unsupported 6-cation-layer HfO2 (001) slab cleaved from the antipolar Pbca phase, indexed on a 10.0 × 5.2 × 5.0 Å cell, bare, doped with 1 La for Hf and 1 interstitial H per 52 Å² cell, dopants in the middle layers / LDA on r2SCAN+rVV10 geometries (remark: not checked against measurements; includes a rearrangement of a face) / solution energy E_sol referenced to h-La2O3, H2O and m-HfO2 -0.038 eV per La / absolute change on doping in the vacuum-level difference between the two faces 0.89 eV
a free-standing (-111) film of 6 cation layers cut from monoclinic (P21/c) Hf0.5Zr0.5O2, Hf and Zr in alternate planes, with 2 H2O taken up on each face, doped with 1 La for Hf and 1 interstitial H per 44 Å² cell, dopants in the middle layers / PBEsol on r2SCAN+rVV10 geometries (remark: not checked against measurements) / solution energy E_sol referenced to h-La2O3, H2O and m-HfO2 0.739 eV per La